Calculated properties

| compound | space group | case | method | τ_4ph⁻¹/τ_tot⁻¹ for heat-carrying phonons at T = 600 K (HSE06, Boltzmann equation) [%] | phonon mean free path at 50% cumulative lattice thermal conductivity at 600 K (BTE, HSE06) [nm] |
|---|---|---|---|---|---|
| AlVO3 | R3c | temperature: 600 | hybrid DFT (HSE06) | 5.8 | 12.6 |